First-principles data

Q: What does r2SCAN+rVV10 give for Rb₂HgSiTe₄ (I-42m)?
A: The elastic constant C11 is 33.8 GPa, the elastic constant C12 is 13.6 GPa, the elastic constant C13 is 10.2 GPa, the elastic constant C33 is 55.1 GPa, the elastic constant C44 is 9.2 GPa and the elastic constant C66 is 9.4 GPa.